r2SCAN+D3(BJ) predicts that elemental phosphorus [Pa3̄, no. 205] (6 GPa) (remark: doubtful) has a near-Fermi-level density of states (DOS, window half-width ≈ 0.4 eV) of 0.303 states/eV per atom.